Calculated properties

With r2SCAN+rVV10, we obtain for the band of the antisymmetric N-H stretch of weakly hydrogen-bonded NH2 bonded to Si (7 modes per cell) at the reacting site before the step N-H* + HfCl4 → N-HfCl3* + HCl on SiO2(101) (α-cristobalite, 4.9 NH2/nm²) (cell covering 1.6 square nanometres) (remark: one of several forms of this termination) a d_avg of the bonds involved in the stretching mode of 1.011 Å and a bond-projected interatomic force constant in Cartesian coordinates of 42.1 eV/Å².
With r2SCAN+rVV10, we obtain for the band of the C-H stretch of CH bonded to C and Si (2 modes per cell) at the reacting site after the step C2H2(g) → C2H2* (at the two atoms of one dimer (bare Si and bare Si)) on otherwise H-terminated Si(001)-2×1 (cell covering 2.4 square nanometres) (remark: the product may have lower forms) a d_avg of the bonds involved in the stretching mode of 1.091 Å and a bond-projected interatomic force constant in Cartesian coordinates of 31.2 eV/Å².